First-principles data

DFT-r2SCAN gives CsTlMoO4 (I-4) an optical permittivity ε_opt of 2.99, a wavenumber of the lowest optical phonon at the Γ point of 43 cm⁻¹ and a wavenumber of the highest vibrational mode at the Brillouin zone center with TO–LO splitting of 891 cm⁻¹.